compound & system & method & remark & domain wall formation energy (< 0 when stripe domains are lower in energy) [meV/Å] & wall width w from the largest gradient between rows [angstrom] & ratio of the peak polar displacement between domain walls to that of the monodomain layer \\
\hline
1L NbOF2 (NbOI2-type) with a neutral 180° domain wall & started within a pair of chains, two walls per 4 cells & DFT (PBEsol) & not checked against measurements; the wall may be at a saddle, and functionals differ widely & -1.79 & 2.5 & 1.09 \\